First-principles data

compound & space group & system & method & γ_surf [J/m^2] \\
\hline
hexagonal indium orthoborate (10-11) & P6_322 & - & r2SCAN meta-GGA & 1.32 \\
orthorhombic CoNi2B (121) & Pnma & - & r2SCAN meta-GGA & 2.51 \\
hexagonal MoNiP (21-31) & P-62m & without spin polarization & r2SCAN meta-GGA & 2.05 \\
hexagonal La3Mg3Ni2Al (20-21) & P-62m & without spin polarization & DFT (PBEsol) & 0.98 \\